DFT results

Q: What does HSEsol give for Ni3PtPd3Al [C2/c, no. 15] (remark: doubtful)?
A: The density of electronic states g(E) within roughly 0.4 eV on either side of the Fermi level is 0.307 states/eV per atom.

Task: estimate the hybrid DFT (HSE06) result for Sc2Nb2Fe2Si3Ge [Cm].
Answer: computed bandgap 0.0 eV

Q: What does DFT (r2SCAN) give for a (010) film of Co2Ni3As2 (about 11 Å thick (on the ordered crystal's own axes), with Mn for the outermost Co) (remark: doubtful)?
A: The vacuum work function is 3.8 eV.

Task: estimate the PET-OMAD-S (machine-learned potential) result for Sc2Pd2Ag [P4/mbm, no. 127].
Answer: cell volume per atom 18 Å^3/atom